Simulation summary

(001)-oriented monoclinic HfO2 on amorphous SiO2, Hf atom (bonded to 5 O at 1.92 to 2.18 Å; 2.2 Å from the defect's centre; 1.2 Å into the monoclinic HfO2 from the interface) at an O vacancy (charge +2; 0.7 Å into the monoclinic HfO2 from the interface) in a stack
functional: HSE06 ΔSCF
remark: atoms' shifts narrowly missed their lab check; one small model of the interface; the frozen core made Hf's shifts 21% too large in test molecules
Hf 4f binding energy shift with respect to the same atom without the defect: 1.34 eV

amorphous HfO2 on amorphous InGaZn4O7, Hf atom (bonded to 5 O at 2.02 to 2.31 Å and 1 Ga at 3.13 Å; 2.0 Å from the defect's centre; 0.3 Å into the amorphous HfO2 from the interface) at an O vacancy (charge 0; 0.6 Å into the amorphous InGaZn4O7 from the interface) in a stack
functional: HSE06 ΔSCF
remark: atoms' shifts narrowly missed their lab check; one small model of the interface; the frozen core made Hf's shifts 21% too large in test molecules
Hf 4f binding energy shift with respect to the same atom without the defect: -0.09 eV

amorphous HfO2 on monolayer WSe2, Hf atom (bonded to 5 O at 2.00 to 2.11 Å; 2.0 Å from the defect's centre; 6.2 Å into the amorphous HfO2 from the interface) at an O vacancy (charge 0; 6.4 Å into the amorphous HfO2 from the interface) in a stack
functional: HSE06 ΔSCF on HSE06+D3(BJ) geometries
remark: atoms' shifts narrowly missed their lab check; one small model of the interface; the frozen core made Hf's shifts 21% too large in test molecules
Hf 4f core-electron binding energy shift (ΔCEBE), zeroed at the interior average of the amorphous HfO2 film without the defect: -0.66 eV

cubic yttrium sesquioxide (space group #206), Ge_Y-Hf_Y complex, charge 0, on the Y site with 6 O at 2.28 Å and the Y site with 6 O at 2.25 to 2.33 Å, atom: Hf with 6 O at 2.00 to 2.28 Å, part of the defect
functional: PBEsol ΔSCF on r2SCAN geometries
remark: such values missed their lab check, which had only other elements; the frozen core may make Hf's shifts 10 to 20% too large
Hf 4f core-level binding energy shift relative to substitutional Hf on the Y site in charge state +1: -0.63 eV

Pt(111)/m-HfO2(010)/Pt(111) MIM stack, Hf atom (bonded to 6 O at 2.01 to 2.23 Å and 1 Pt at 3.43 Å; 2.2 Å from the defect's centre; 2.6 Å into the monoclinic HfO2(010) from the electrode's outer plane) at an O vacancy (4.1 Å into the monoclinic HfO2(010) from the electrode's outer plane) in a stack
functional: r2SCAN ΔSCF
remark: atoms' shifts narrowly missed their lab check; one small model of the interface; atoms move off their sites; the defect has rebonded away from its first site; the shift's zero is unsure by a few tenths of an eV; the frozen core made Hf's shifts 21% too large in test molecules
Hf 4f CLS vs. the average BE 3–5.5 Å from the metal in defect-free m-HfO2(010): -0.22 eV

m-HfO2(010) between two Mo(110) contacts (5.6 extra O/nm²), Hf atom (bonded to 1 H at 1.98 Å and 6 O at 2.06 to 2.29 Å; bonded to the added H; 2.7 Å into the monoclinic HfO2(010) from the electrode's outer plane) at interstitial H (1.6 Å into the monoclinic HfO2(010) from the electrode's outer plane) in a stack
functional: PBEsol ΔSCF on r2SCAN geometries
remark: atoms' shifts narrowly missed their lab check; one small model of the interface; the shift's zero is unsure by a few tenths of an eV; the frozen core made Hf's shifts 21% too large in test molecules
Hf 4f CLS vs. the average BE 3–5.5 Å from the metal in defect-free m-HfO2(010): -0.63 eV
initial-state term of ΔE_B(Hf 4f) relative to the mean E_B at 3–5.5 Å from the metal in defect-free monoclinic HfO2(010): -0.26 eV
screening part of the Hf 4f XPS chemical shift, measured from the mean line position 3–5.5 Å away from the metal in (010)-oriented monoclinic HfO2 with the defect absent: -0.37 eV

HfO2/SiO2 on Si(110), Hf atom (bonded to 6 O at 1.97 to 2.53 Å; 1.9 Å from the defect's centre; 1.1 Å into the amorphous HfO2 from the SiO2/HfO2 interface nearest the channel's upper face) at an O vacancy (charge 0; 0.9 Å into the amorphous HfO2 from the SiO2/HfO2 interface nearest the channel's upper face) in a stack
functional: HSE06 ΔSCF
remark: atoms' shifts narrowly missed their lab check; one small model of the interface; a final state kept from drawing electrons into an empty level; the frozen core made Hf's shifts 21% too large in test molecules
Hf 4f core-electron binding energy shift (ΔCEBE), zeroed at the interior average of the amorphous HfO2 film without the defect: -0.50 eV

(100)-oriented orthorhombic Hf0.5Zr0.5O2 on amorphous SiO2, Hf atom (bonded to 5 O at 1.98 to 2.34 Å and 1 H at 1.99 Å; bonded to the added H; 1.3 Å into the orthorhombic Hf0.5Zr0.5O2 from the interface) at an O vacancy with added 2 H (charge -2; 0.1 Å into the amorphous SiO2 from the interface) in a stack
functional: PBEsol ΔSCF on HSE06 geometries
remark: atoms' shifts narrowly missed their lab check; one small model of the interface; the alloy is an ordered stand-in; the frozen core made Hf's shifts 21% too large in test molecules
Hf 4f core-level binding-energy shift relative to the mean line inside the defect-free orthorhombic Hf0.5Zr0.5O2: -1.20 eV
Hf 4f initial-state shift relative to the mean line in orthorhombic-phase Hf0.5Zr0.5O2 without the defect: -0.99 eV
final-state term of ΔE_B(Hf 4f) relative to the mean E_B inside defect-free orthorhombic Hf0.5Zr0.5O2: -0.21 eV

a-HfO2/1L-MoS2 heterostructure, Hf atom (bonded to 5 O at 1.94 to 2.55 Å and 1 S at 2.92 Å; 2.0 Å from the defect's centre; 1.4 Å into the amorphous HfO2 from the interface) at an O dangling bond (backed by two Hf) (charge -1; 1.2 Å into the amorphous HfO2 from the interface) in a stack
functional: PBEsol ΔSCF on HSE06+D3(BJ) geometries
remark: atoms' shifts narrowly missed their lab check; one small model of the interface; the frozen core made Hf's shifts 21% too large in test molecules
Hf 4f binding energy shift with respect to the same atom without the defect: -0.63 eV
contribution of initial-state effects to the hafnium 4f XPS shift compared with the same atom without the defect: -0.62 eV
screening part of the defect-induced Hf 4f core-level shift (same atom, with vs. without the defect): -0.01 eV

m-hafnium(IV) oxide, N_O-Ta_Hf complex, charge 0, on the O site with 4 Hf at 2.14 to 2.25 Å, atom: Hf with 6 O at 2.04 to 2.27 Å and 1 N at 2.17 Å, 2.2 Å from the defect
functional: r2SCAN ΔSCF
remark: such values missed their lab check, which had only other elements; the frozen core may make Hf's shifts 10 to 20% too large
binding-energy shift of the Hf 4f photoemission peak from its position in the defect-free material: -0.32 eV
initial-state Hf 4f binding-energy shift with respect to the pristine crystal: -0.21 eV
core-hole screening component of the hafnium 4f XPS chemical shift vs. the defect-free crystal: -0.11 eV

amorphous HfO2 on amorphous In2O3, Hf atom (bonded to 6 O at 2.00 to 2.20 Å; 3.0 Å from the defect's centre; 0.5 Å into the amorphous HfO2 from the interface) at an O vacancy with added N (charge +5; 0.4 Å into the amorphous In2O3 from the interface) in a stack
functional: r2SCAN ΔSCF on HSE06 geometries
remark: atoms' shifts narrowly missed their lab check; one small model of the interface; includes a wider rearrangement of the stack; an unsure alignment; atoms move off their sites; the passivant doesn't stay bonded at the defect; a lower structure may be missing; the frozen core made Hf's shifts 21% too large in test molecules
Hf 4f binding energy shift with respect to the same atom without the defect: 0.18 eV

alpha-aluminum(III) oxide, Hf_Al-O_i complex, charge +1, atom: Hf with 7 O at 1.99 to 2.25 Å, part of the defect
functional: HSE06 ΔSCF on r2SCAN geometries
remark: such values missed their lab check, which had only other elements; the frozen core may make Hf's shifts 10 to 20% too large
Hf 4f core-level binding energy shift relative to substitutional Hf on the Al site in charge state +1: -0.14 eV